## CuGa3As2Te2 in P-4m2
DFT-r2SCAN results
net moment: 0.00 μB/atom

## KRh4Sb12 in Im-3
DFT-r2SCAN results
net moment: 0.00 μB/atom

## Tb7Cu3Te12 in P1
DFT-r2SCAN results
remark: 4f moments left out
net moment: 0.00 μB/atom

## ZrNi4Zn in F-43m
r2SCAN+rVV10 results
net moment: 0.00 μB/atom

## LiAg2In4 in P4/mmm
DFT-r2SCAN results
net moment: 0.00 μB/atom

## SrGaO(BO3) in Ccc2
DFT-r2SCAN results
net moment: 0.00 μB/atom

## RhPt3 in I4/mmm
DFT-r2SCAN results
net moment: 0.52 μB/atom

## HoIn2 in Cmmm
DFT-r2SCAN results
remark: 4f moments left out
net moment: 0.00 μB/atom

## PaSc in R-3m
r2SCAN+rVV10 results
net moment: 0.00 μB/atom

## Ca2AlCrO5 in Ima2
r2SCAN+U results
net moment: 0.00 μB/atom

## NaBaLaWO6 in Pnnn
DFT-HSE06 results
net moment: 0.00 μB/atom

## Cu6ZnGe in P-6m2
DFT-r2SCAN results
net moment: 0.00 μB/atom

## Hf4PdCu in Cmmm
DFT-PBEsol results
net moment: 0.00 μB/atom

## Ag2GeSeS2 in Cc
DFT-r2SCAN results
net moment: 0.00 μB/atom

## A-type Y2O3
DFT-r2SCAN results
net moment: 0.00 μB/atom

## LaTiSbO6 in P312
DFT-r2SCAN results
net moment: 0.00 μB/atom